Task: estimate the DFT (r2SCAN) result for Sr3Rh8B6 (strontium rhodium boride) in #69.
Answer: magnetization M 0.00 μ_B/atom

Task: estimate the DFT (r2SCAN) result for thallium iridate pyrochlore.
Answer: magnetization M 0.18 μ_B/atom

Task: estimate the hybrid DFT (HSE06) result for CsCuTe3 (cesium copper telluride) in #15.
Answer: magnetization M 0.00 μ_B/atom

Q: What does DFT (r2SCAN) give for Fe6Si2B in #189?
A: The magnetization M is 1.48 μ_B/atom.

Q: What does r2SCANh give for GaSiO3 in #88?
A: The magnetization M is 0.00 μ_B/atom.

Task: estimate the r2SCAN+rVV10 result for CsNbTe3 in P63mc.
Answer: magnetization M 0.00 μ_B/atom

Q: What does DFT (r2SCAN) give for Mn2TiS4 (manganese titanium sulfide) in #8?
A: The magnetization M is 0.00 μ_B/atom.

Q: What does DFT (r2SCAN) give for LiMg3Hg in Cmcm?
A: The magnetization M is 0.00 μ_B/atom.

Task: estimate the HSE06+D3 result for sodium indate in #166.
Answer: magnetization M 0.00 μ_B/atom

Task: estimate the r2SCAN+rVV10 result for Ta3SBr7 in #8.
Answer: magnetization M 0.00 μ_B/atom

Task: estimate the rev-vdW-DF2 result for chalcopyrite CuBSe2.
Answer: magnetization M 0.00 μ_B/atom

Q: What does hybrid DFT (HSE06) give for In2MoO6 (indium molybdenum oxide) in #136?
A: The magnetization M is 0.00 μ_B/atom.